Calculated properties

CuNi3Nb2 [P6_3/mmc, hexagonal]
functional: r2SCAN meta-GGA
states at the Fermi level: 0.73 per eV per atom